Simulation summary

Crystal, Case, Method, Remark, Result
the reaction Ir(hfac)(CO)2* → Ir(CO)2* + hfac* on Ir(211) precovered with 7.7 NH per nm², "1.82 nm² cell, hfac: hexafluoroacetylacetonate", optB88-vdW//rev-vdW-DF2, "the same calculation in rev-vdW-DF2 missed its lab check on clean surfaces' barriers; the barrier may be far too high, as the path may not begin at the reactant's lowest pose; DFT didn't follow the whole path", TS energy vs. gas-phase reactant -1.18 eV
reaction Ti(N(CH3)2)4* → Ti(CH3NCH2)(N(CH3)2)3* + H* on Si-terminated C54-TiSi2(111) precovered with 8.8 Cl per nm², 1.82 nm² cell, r²SCAN+rVV10//rev-vdW-DF2, "the same calculation in rev-vdW-DF2 missed its lab check on clean surfaces' barriers; the layer has a lower arrangement that the search missed; the surface itself rearranges; the layer rearranges into a higher form than its reference, and a lower one may exist; may include a further rebuilding of the surface", TS energy vs. gas-phase reactant 0.58 eV
AlH3(N(CH3)3)* → AlH2(N(CH3)3)* + H* on Ru(0001) precovered with 11.8 F per nm², 1.02 nm² cell, optB88-vdW//rev-vdW-DF2, the same calculation in rev-vdW-DF2 missed its lab check on clean surfaces' barriers; the saddle has no imaginary mode on a rigid slab; any barrier to entering the layer is left out; the saddle is mainly another motion than the bond's breaking, TS energy vs. gas-phase reactant -4.19 eV
AlCl3* → AlCl2* + Cl* on Ni-precovered Al/Ni-terminated NiAl(110) (22.4 Ni/nm²), 0.94 nm² cell, RPBE//rev-vdW-DF2, -, "TS energy vs. gas-phase reactant -1.40 eV; coverage-induced shift of the transition-state energy from its clean-surface value, both relative to the gas phase -1.08 eV"
splitting of adsorbed O2 into 2 adsorbed oxygen atoms on the rhodium (211) surface carrying 2.8 CH2CHCH2 species per square nanometer, 1.07 nm² cell, optB88-vdW//rev-vdW-DF2, the same calculation in rev-vdW-DF2 missed its lab check on clean surfaces' barriers; any barrier to entering the layer is left out, TS energy vs. gas-phase reactant -1.76 eV
step Al(N(CH3)2)3* ⟶ Al(N(CH3)2)2* + N(CH3)2* over Al-terminated RuAl(100) bearing 5.0 × 10¹⁴ Cl atoms cm⁻², 1.61 nm² cell, rev-vdW-DF2, "this method missed its lab check on clean surfaces' barriers; the layer rearranges into a higher form than its reference, and a lower one may exist; any barrier to entering the layer is left out", TS energy vs. gas-phase reactant -1.94 eV
reaction Cu(P(CH3)3)(acac)* → Cu(CH3C(O)CHC(CH2)O)(P(CH3)3)* + H* on Al-terminated θ-CuAl2(001) precovered with 1.6 acac per nm², "1.83 nm² cell, acac: acetylacetonate", rev-vdW-DF2, this method missed its lab check on clean surfaces' barriers; the surface itself rearranges; any barrier to entering the layer is left out, TS energy vs. gas-phase reactant -2.04 eV
cleavage of SiH3Cl* into SiH2Cl* + H* on a NbSi2(10-12) slab terminated by Si and pre-covered by 3.9 N(CH3)2 per nm², 1.53 nm² cell, rev-vdW-DF2, "this method missed its lab check on clean surfaces' barriers; the layer rearranges into a higher form than its reference, and a lower one may exist; any barrier to entering the layer is left out", TS energy vs. gas-phase reactant -0.19 eV